With r2SCAN+rVV10, we obtain for the etch step (*O)3Si(OCH3) + H2O(g) → (*O)2Si(OCH3)(OH) + *OH (H2O breaking the Si-O back bond) on α-cristobalite SiO2(101) with 4.9 OCH3 per 100 Å² (in-plane cell area of 1.63 nm²) an out-of-plane dipole change per cell with the reaction products still adsorbed (relative to the surface before reaction, positive outwards) of 0.26 e Å.